First-principles data

formula & space group & functional & remark & result \\
\hline
monoclinic Ba$_2$PtP$_2$ & C2/m, #12 & r²SCAN+rVV10 & - & elastic constant (C11) 103 GPa; elastic constant (C12) 35.3 GPa; elastic constant (C13) 44.0 GPa; elastic constant (C22) 122 GPa; elastic constant (C23) 37.6 GPa; elastic constant (C33) 97.5 GPa \\
orthorhombic Sn$_4$Sb$_3$Te & Cmmm, #65 & r²SCAN+rVV10 & - & elastic constant (C44) 16.0 GPa; elastic constant (C55) 52.8 GPa; elastic constant (C66) 17.3 GPa \\
triclinic Sm$_2$Mn$_3$Sb$_4$S$_{12}$ & P$\bar{1}$, #2 & r2SCAN & - & elastic constant (C44) 27.8 GPa; elastic constant (C55) 21.4 GPa; elastic constant (C66) 28.0 GPa; elastic constant (C14) 1.2 GPa; elastic constant (C15) -13.0 GPa; elastic constant (C16) -4.0 GPa \\
tetragonal TiFeCo$_2$Ir$_2$Al$_2$ & P$\bar{4}$m2, #115 & r2SCAN & - & elastic constant (C11) 378 GPa; elastic constant (C12) 92.3 GPa; elastic constant (C13) 164 GPa; elastic constant (C33) 302 GPa; elastic constant (C44) 137 GPa; elastic constant (C66) 68.6 GPa \\
orthorhombic TiPdAu$_2$ & Pmmn, #59 & r2SCAN & - & elastic constant (C11) 276 GPa; elastic constant (C12) 117 GPa; elastic constant (C13) 116 GPa; elastic constant (C22) 297 GPa; elastic constant (C23) 127 GPa; elastic constant (C33) 271 GPa \\
triclinic SrV(BO$_3$)$_2$ & P$\bar{1}$, #2 & r²SCAN+U & - & elastic constant (C44) 37.2 GPa; elastic constant (C55) 36.5 GPa; elastic constant (C66) 89.1 GPa; elastic constant (C14) -15.6 GPa; elastic constant (C15) 25.5 GPa; elastic constant (C16) 3.3 GPa \\
NaCo2(SO3)2(OH)·H2O & P-1 & r²SCAN+U+rVV10 & - & elastic constant (C24) -9.0 GPa; elastic constant (C25) -1.4 GPa; elastic constant (C26) 1.5 GPa; elastic constant (C34) -16.5 GPa; elastic constant (C35) -0.3 GPa; elastic constant (C36) 4.0 GPa \\
Er5Ni3Al3Ge4 & Pmmn & r2SCAN & - & elastic constant (C44) 67.3 GPa; elastic constant (C55) 87.4 GPa; elastic constant (C66) 98.6 GPa \\
Ag2BiGeS4 & Pmn21 & r²SCAN+rVV10 & elastically unstable & elastic constant (C44) -5.6 GPa; elastic constant (C55) 5.0 GPa; elastic constant (C66) 14.0 GPa \\
orthorhombic MnCo$_3$Zn & Cmcm, #63 & r2SCAN & - & elastic constant (C44) 140 GPa; elastic constant (C55) 47.0 GPa; elastic constant (C66) 137 GPa \\
cubic LaSc$_2$O$_4$ & Fd$\bar{3}$m, #227 & r2SCAN & - & elastic constant (C11) 174 GPa; elastic constant (C12) 133 GPa; elastic constant (C44) 66.2 GPa \\
SrCaZnAl & Amm2 & r2SCAN & - & elastic constant (C11) 92.4 GPa; elastic constant (C12) 7.1 GPa; elastic constant (C13) 13.1 GPa; elastic constant (C22) 53.1 GPa; elastic constant (C23) 27.7 GPa; elastic constant (C33) 51.4 GPa \\
tetragonal MgWPd$_6$ & P4/mmm, #123 & r2SCAN & - & elastic constant (C11) 320 GPa; elastic constant (C12) 88.0 GPa; elastic constant (C13) 152 GPa; elastic constant (C33) 293 GPa; elastic constant (C44) 122 GPa; elastic constant (C66) 59.8 GPa \\
triclinic Ca$_3$SiO$_4$Br$_2$ & P$\bar{1}$, #2 & r2SCAN & - & elastic constant (C44) 14.5 GPa; elastic constant (C55) 19.3 GPa; elastic constant (C66) 9.9 GPa; elastic constant (C14) -0.3 GPa; elastic constant (C15) -6.3 GPa; elastic constant (C16) 1.0 GPa \\
InTaVO6 & C2/c & r²SCAN+U & - & elastic constant (C46) 4.2 GPa \\
CaZnGe & P63/mmc & r2SCAN & - & elastic constant (C11) 159 GPa; elastic constant (C12) 31.8 GPa; elastic constant (C13) 24.7 GPa; elastic constant (C33) 69.5 GPa; elastic constant (C44) 38.4 GPa \\